Computed values

Within DD-RSH-CAM, Bi on Zn's site in Zn4SeS3 (P-43m) (an ordered alloy) is found to have a distance from the Bi atom to its nearest neighbour, S (charge +2) of 2.58 Å, a displacement of the Bi atom from the lattice site (charge +2) of 0.01 Å, a distance from the Bi atom to its nearest neighbour, Se (charge +1) of 2.66 Å, a displacement of the Bi atom from the lattice site (charge +1) of 0.15 Å, a distance from the Bi atom to its nearest neighbour, S (charge 0) of 2.66 Å and a displacement of the Bi atom from the lattice site (charge 0) of 0.64 Å.